Computed values

MACE-MPA-0+D3(BJ) (machine-learned potential) gives triclinic C₁₀H₈N₂S [P1̄, No. 2] (at 3 GPa) (remark: doubtful: it relaxed to a cell whose proportions differ from the given one's by over 8%; without LO-TO splitting) a top zone-centre optical mode of 3235 1/cm.
HSE predicts that B1 YS (remark: without LO-TO splitting) has a top zone-centre optical mode of 297 1/cm.
HSE predicts that tetragonal ScAsS₄ [I4̄, No. 82] (remark: doubtful: it relaxed to a cell whose proportions differ from the given one's by over 8%; without LO-TO splitting) has a top zone-centre optical mode of 418 1/cm.
MACE-MPA-0 (machine-learned potential) gives tetragonal HfAuSiAs [P4/nmm, No. 129] (remark: without LO-TO splitting) a top zone-centre optical mode of 272 1/cm.
SevenNet-l3i5 (machine-learned potential) gives Au2PbSb [P4/mmm] (remark: without LO-TO splitting) a top zone-centre optical mode of 97 1/cm.
GGA-PBEsol gives hexagonal Ti₄C₂TeSe [P6̄m2, No. 187] (remark: without LO-TO splitting) a top zone-centre optical mode of 592 1/cm.
optPBE-vdW gives tetragonal Rb₂MgCl₂Br₂ [I4/mmm, No. 139] (remark: without LO-TO splitting) a top zone-centre optical mode of 253 1/cm.
GGA-PBEsol gives rhombohedral OsCuO₃ [R3̄, No. 148] (remark: without LO-TO splitting) a top zone-centre optical mode of 631 1/cm.
SevenNet-0 (machine-learned potential) predicts that orthorhombic NbNi₂CoAl₂ [Pmma, No. 51] (remark: without LO-TO splitting) has a top zone-centre optical mode of 358 1/cm.
MACE-MPA-0 (machine-learned potential) gives hexagonal RbSrSb [P6₃/mmc, No. 194] (remark: without LO-TO splitting) a top zone-centre optical mode of 111 1/cm.
PET-MAD-S 1.6 (machine-learned potential) predicts that tetragonal TiRh₄Zn₂Ge [P4/mmm, No. 123] (remark: without LO-TO splitting) has a top zone-centre optical mode of 282 1/cm.
MACE-MPA-0 (machine-learned potential) predicts that Ir5Ni3 [I-4m2] (remark: without LO-TO splitting) has a top zone-centre optical mode of 199 1/cm.